crystal & case & theory & remark & Bader charge of Hf (ground state) [e] & Bader charge of Hf (with the core hole, counting its charge) [e] \\
\hline
($\bar{1}$11)-oriented monoclinic HfO$_2$ after surface hydroxylation (2.3 × 10¹⁴ terminal and 2.3 × 10¹⁴ bridging OH groups/cm²) & surface Hf atom (bonded to 6 O, and to O of the adsorbate; 1.7 Å below the adsorbate-free surface's top heavy atom) beside the adsorbed product of the step O-H* + O-Hf(OtBu)3* → (O)2Hf(OtBu)2* + tBuOH (earlier: Hf(OtBu)4 binds at O-H and loses OtBu as tBuOH), coverage 0.76 per nm² & r²SCAN on r²SCAN+rVV10 geometries & the product may have lower forms & 2.66 & 2.79 \\